Simulation summary

Task: estimate the transition-state theory on HSE06-D3(BJ)//r2SCAN+rVV10 result for HfCl4 adsorbed on a full inhibitor layer of butanethiol (bound by BuSH → C4H9S* + H*; 0.7 per nm²) on dehydrated amorphous SiO2 with 1.4 free OH groups per nm² and strained, exposed Si atoms (1.45 nm² surface unit cell, gas-phase pressure of 10 Pa) (remark: not checked against measurements; one patch of a glass that a learned potential made; the slab has a lower form; with estimated vibrations).
Answer: log10 of the equilibrium fractional coverage by the intact molecule, ignoring reactions (250 °C) -2.7